Simulation summary

reaction RuCp2(g) + 10 HCOOH(g) → Ru(s) + 20 CO(g) + 15 H2(g)
functional: rev-vdW-DF2
remark: this method missed its lab check, putting depositions too far uphill
thermodynamic driving force as ΔG of reaction at 300 °C, each gas at 1 bar: 0.01 eV

reaction Co(Me-amd)2(g) + SiHCl3(g) → CoSi(s) + 2 CH3NCNCH3(g) + C2H4(g) + 3 HCl(g), Me-amd: N,N'-dimethylacetamidinate
functional: rev-vdW-DF2
remark: this method missed its lab check, putting depositions too far uphill
thermodynamic driving force as ΔG of reaction at 200 °C, each gas at 1 bar: 0.26 eV

reaction of gaseous Ni(PF$_{3}$)$_{4}$ with 2 SiH$_{2}$I$_{2}$(g) to give solid NiSi$_{2}$, 4 PF$_{3}$(g) and 4 HI(g)
functional: optB88-vdW//rev-vdW-DF2
remark: this method missed its lab check, putting depositions too far uphill
thermodynamic driving force as ΔG of reaction at 200 °C, each gas at 1 bar: -0.29 eV

overall reaction Mo(PF$_{3}$)$_{6}$(g) + 9 CH$_{3}$OH(g) → Mo(s) + 9 CO(g) + 6 PH$_{3}$(g) + 18 HF(g)
functional: rev-vdW-DF2
remark: this method missed its lab check, putting depositions too far uphill
thermodynamic driving force as ΔG of reaction at 400 °C, each gas at 1 bar: -0.13 eV